Crystal  Symmetry  System  Functional  Remark  Result
sapphire (Al₂O₃)  -  Cuᵢ-C_O associate, charge +1, spin 1, about C1 symmetry, nucleus: Cu with 1 C at 1.89 Å, 5 O at 1.98 to 2.11 Å and 2 Al at 2.21 to 2.27 Å, part of the defect, 1.89 Å from the atom with the most spin  PBEsol on HSE06 geometries  transition-metal guests' couplings missed their lab check; much of the isotropic part may be the PAW potential's error; the orbital term is left out, and may be large  isotropic ⁶³Cu hyperfine coupling a 187 MHz
decomposition of SiH₃CH₃* to SiH₂CH₃* + H* over silicon-terminated Mo₃Si(110) with preadsorbed bromine (7.4 atoms/nm²)  -  1.35 nm² of surface per periodic cell  r²SCAN+rVV10//rev-vdW-DF2  the same calculation in rev-vdW-DF2 missed its lab check on clean surfaces' barriers; the layer rearranges into a higher form than its reference, and a lower one may exist  activation barrier from the adsorbed reactant 0.92 eV; reverse activation barrier from the separately adsorbed products 0.74 eV; energy of the transition state relative to the gas-phase reactant 0.68 eV
α-cristobalite SiO₂(101) surface with 4.9 single silanol groups per nm²  -  band of the rock of CH3 bonded to N (mixed with the bend of NH bonded to C and Hf; the lower in wavenumber of 2 such; one mode per cell) at the reacting site after the step O-HfCl3* + MeNH2 → O-HfCl2(NHMe)* + HCl (earlier: HfCl4 binds at O-H and loses Cl as HCl), cell covering 1.6 square nanometres  rev-vdW-DF2  such values missed their lab check in r2SCAN+rVV10; the product may have lower forms  harmonic wavenumber 1028 cm-1
a C vacancy near the interface of SiO2 on the polar faces of 4H-SiC (model 3)  -  3.2 Å into the 4H-SiC from interface 2, the C face, (000-1), of 4H-SiC against SiO2, at a site bonded to 4 Si  HSE06  one site in one model; involves a charge that breaks a bond of the interface's own  net spin moment (charge state 0) 0.00 μB; shortest distance across the vacancy, Si-Si (charge state 0) 2.41 Å
amorphous In-Ga-O with In:Ga = 1:2  -  In atom (with a share of the trapped electrons; neighbours O at 2.17, 2.19, 2.20 and 2.25 Å; nearest metal In at 2.94 Å; 1.91 Å from the defect) at an O vacancy holding one H (charge -1; as H on metal; the missing O was bonded to 2 In and 1 Ga; nearest metals In at 1.9 Å, In at 1.9 Å, Ga at 1.9 Å, In at 3.3 Å and Ga at 3.5 Å)  r²SCAN ΔSCF  not checked against measurements; a learned potential made the glass; metals trap two of the electrons, and in HSE06 such forms are almost never as stable as charge +1; without the cell's charged background, about 0.2 eV higher per unit of positive charge  core-level In 3d binding-energy shift (relative to its element's mean in the defect-free film) -0.29 eV
Si(100)-(2×1), with one F on each dimer atom  -  N atom (bonded to 2 C and Zr, and to Si of the surface) of intact adsorbed ZrCp(NMe2)3, coverage 0.85 per nm²  r²SCAN on r²SCAN+rVV10 geometries  at best metastable, as a reacted form is lower  Bader charge of N (ground state) -1.47 e; Bader charge of N (with the core hole, counting its charge) -1.30 e; adsorbate's gain of Bader electrons with the core hole (which overstates the charge transfer) 0.22
Mo(110) (clean)  -  band of the antisymmetric Mo-N stretch of NH2 bonded to two Mo (one mode per cell) at the reacting site before the step NH2* → NH* + H* (earlier: NH2 is adsorbed alone), cell covering 1.1 square nanometres  rev-vdW-DF2  not checked against measurements  infrared intensity (per cell, field normal to the surface) 0.0 km/mol
Pd(111) (clean surface)  -  surface Pd atom (bonded to 9 Pd, and to 2 Si of the adsorbate; 0.1 Å above the adsorbate-free surface's top heavy atom) beside reacted Si2H6 (split into 2 × SiH (on Pd) and 4 × H (on Pd)), adsorbed at an areal density of 0.95/nm²  r²SCAN on r²SCAN+rVV10 geometries  other products may be lower  Bader charge of Pd (ground state) -0.57 e; Bader charge of Pd (with the core hole, counting its charge) -0.25 e
Ru(0001)-(2×2) with 0.25 ML of O in hcp sites  -  surface Ru atom (bonded to O and 9 Ru, and to N of the adsorbate; 1.0 Å below the adsorbate-free surface's top heavy atom) beside intact adsorbed SiH2(NEt2)2, adsorbed at an areal density of 0.57/nm²  PBEsol ΔSCF on r²SCAN+rVV10 geometries  its lab check passed, but had no case like this; partly dissociated, with a bond stretched by over 18%; at best metastable, as a reacted form is lower; a bond of the surface opens  core-level Ru 3d5/2 binding energy (from the Fermi level, calibrated to one measured line) 280.16 eV; core-level Ru 3d5/2 binding-energy shift (relative to the substrate's own line) 0.17 eV
reaction cyclo[CCCHCHCHCH]* → cyclo[CCCCHCHCH]* + H* on Si-terminated tetragonal WSi2(112) precovered with 14.5 Si per nm²  -  1.24 nm² of surface per periodic cell  optB88-vdW//rev-vdW-DF2  the same calculation in rev-vdW-DF2 missed its lab check on clean surfaces' barriers; the barrier may be far too high, as the path may not begin at the reactant's lowest pose; the surface itself rearranges; the search may have missed a lower arrangement of the layer  energy of the transition state less that on the clean surface, both relative to the gas -0.21 eV
amorphous Ga-Zn-O with Ga:Zn = 5:1  -  Zn atom (bonded to 4 O; 3.14 Å from the defect) at interstitial H (charge +1; as a hydroxyl; nearest metals Ga at 2.3 Å, Zn at 2.3 Å, Ga at 2.6 Å, Ga at 2.7 Å and Ga at 2.8 Å)  HSE06 on r²SCAN geometries  such values missed their lab check; a learned potential made the glass; includes a lasting rearrangement of the glass  quadrupole coupling C_Q of ⁶⁷Zn 13.4 MHz
Ni2Al3  P-3m1  W on Ni's site, rich limits set by the pure elements or spontaneous vacancies, ignoring other compounds  optB86b-vdW on r²SCAN geometries  not checked against measurements  solution energy (Ni-rich, W from bulk W) 3.68 eV; solution energy (Al-rich, W from bulk W) 2.14 eV
amorphous In-Ga-Zn-O (In:Ga:Zn = 3:2:1)  -  O atom (bonded to 2 In and 1 Ga at 1.83 to 2.20 Å), defect-free, melt-quenched sample 5  r²SCAN with semicore states  such values missed their lab check; a learned potential made the glass  quadrupole coupling C_Q of ¹⁷O 5.10 MHz
amorphous In₂O₃  -  In atom (neighbours O at 2.04, 2.10, 2.10 and 2.32 Å; nearest metal In at 3.16 Å; 1.62 Å from the defect) at an O vacancy with one H 3.3 Å away (charge 0; as H on metal; the missing O was bonded to 3 In; the metals nearest to the vacant site are In at 1.6 Å, In at 2.1 Å, In at 2.4 Å, In at 3.1 Å and In at 3.8 Å)  r2SCAN  not checked against measurements; a learned potential made the glass; this method's Ga and In couplings were 30 to 70% too small in two measured radicals; the isotropic part lacks core polarization; this form is never the stable one in HSE06  isotropic ¹¹⁵In hyperfine coupling 1273 MHz; principal ¹¹⁵In hyperfine value (smallest in size) 1222 MHz; principal ¹¹⁵In hyperfine value (middle in size) 1228 MHz; principal ¹¹⁵In hyperfine value (largest in size) 1368 MHz
[Mo(C₂H₅O₇P₂)(OH)(H₂O)₃]⁻(aq)  -  octahedral, quartet, ligand bound by 2 phosphoryl O, protonated at alcohol O and phosphoryl O; ligand, in any protonation state: 1-hydroxyethane-1,1-diphosphonate  ωB97M-V/SMD//B3LYP-D4 with no outer waters  -  HOMO energy -7.963 eV; LUMO energy (may be a diffuse state) 0.604 eV; continuum solvation energy -529.2 kJ/mol; dipole moment (about the center of mass) 30.40 D
amorphous In-Ga-Zn-O (In:Ga:Zn = 1:1:4)  -  random O atom, no defects  r²SCAN with a full core hole  such values missed their lab check; a learned potential made the glass  centroid of the O K-edge absorption (over 528 to 548 eV, with 1 eV broadening, calibrated to ZnO's measured peak, mean over 48 sites) 538.57 eV; centroid of the O K-edge absorption (over 528 to 548 eV, with 1 eV broadening, calibrated to ZnO's measured peak, lowest of 48 sites) 537.55 eV; centroid of the O K-edge absorption (over 528 to 548 eV, with 1 eV broadening, calibrated to ZnO's measured peak, highest of 48 sites) 539.01 eV; scatter (1σ) of the centroid of the O K-edge absorption (over 48 sites) 0.27 eV; centroid of the O K-edge absorption (over 528 to 548 eV, with 1 eV broadening, calibrated to ZnO's measured peak, mean over the 3 sites where it's bonded to 2 Ga and 1 Zn) 538.51 eV
bare InP (110) substrate  -  O atom (bonded to H and C) of intact adsorbed HCOOH, adsorbed at an areal density of 0.68/nm²  HSE06 ΔSCF on r²SCAN+rVV10 geometries  not checked against measurements; less sure, as electrons probably drifted into a level that the hole pulls down  core-level O 1s binding-energy shift (relative to O bonded to H and C in gaseous HCOOH) -1.89 eV
RhAl  Pm3̄m, #221  chromium diffusing by the vacancy mechanism, substituting for Rh, as a complex with a vacant Rh site  r2SCAN  not checked against measurements; an upper bound; activation energies built on it missed their lab check  migration barrier (in all three dimensions) 3.67 eV; top of the highest hop in which the guest moves (above the lowest guest-vacancy pair) 3.04 eV
silicon vacancy close to the Si(001)/Si₄O₅N₂ interface  -  interface 2, 3.3 Å deep in Si, site with Si coordination number 4, μe at the VBM of Si, Si as the atomic reservoir  HSE06  one site in one model; includes a wider rearrangement of the stack; the carrier is trapped on other atoms nearby; its rebonding leaves an atom further out short of a bond; not converged with the cell's size; a broken-symmetry spin state; not checked against measurements  formation energy (charge 0) 2.91 eV
bilayer of GaSe-type Ga2SSe (S-Ga-Ga-Se from the bottom) in AbbA CbbC stacking  -  stacking notation starts at the bottom, capitals mark anions  optB86b-vdW  not checked against measurements  valence band maximum relative to the vacuum above -5.597 eV; conduction band minimum relative to the vacuum above -3.946 eV
missing nitrogen atom near the interface of Al₀.₅Ga₀.₅N coherently grown on GaN(0001)  -  3.5 Å inside Al₀.₅Ga₀.₅N, measured from interface 1 with the Ga-polar (0001) face of GaN, bonded to 2 Al and 2 Ga  TASK  one site in one model; shallow levels aren't counted  stable charge with the Fermi level at the VBM of GaN 3 e; stable charge with the Fermi level at the CBM of GaN 0.00 e
gas-phase ligand-exchange reaction Mo(CH₂CHCH₂)₄ + Si₂H₆ → MoH(CH₂CHCH₂)₃ + CH₂CHCH₂SiH₂SiH₃  -  -  ωB97M-V//ωB97X-D3(BJ)  not checked against measurements  reaction enthalpy at 298 K 41.6 kJ/mol; Gibbs energy of reaction at 100 °C and 1 bar 13.2 kJ/mol; Gibbs energy of reaction at 200 °C and 1 bar 6.6 kJ/mol; Gibbs energy of reaction at 300 °C and 1 bar 0.1 kJ/mol; Gibbs energy of reaction at 400 °C and 1 bar -6.2 kJ/mol
C  Fd-3m  Pd on C's site, charge 0, spin 1, about C3v symmetry, nucleus: C with 4 C at 1.54 to 1.56 Å, 2.95 Å from the atom with the most spin, mean of 3 alike  r²SCAN on HSE06 geometries  -  net spin on the atom (in its Voronoi cell) 0.020 electrons
hydroxylated monoclinic HfO2(001), with 7.6 bridging OH per nm²  -  reaction O-H* + O-InMe2* → (O)2InMe* + CH4 (later ligand exchange; following O-H* + InMe3 → O-InMe2* + CH4; the grafted In is bonded to two O of the surface), 1.06 nm² cell  HSE06-D3(BJ)//r²SCAN+rVV10  -  calculated gap of the thin slab with its surface states (before the step) 4.78 eV; highest occupied level of the slab (before the step, relative to vacuum) -6.63 eV; lowest unoccupied level of the slab (before the step, relative to vacuum) -1.85 eV; calculated gap of the thin slab with its surface states (at the transition state) 5.35 eV; calculated gap of the thin slab with its surface states (after the step, with any gaseous product gone) 5.79 eV; highest occupied level of the slab (after the step, with any gaseous product gone, relative to vacuum) -7.21 eV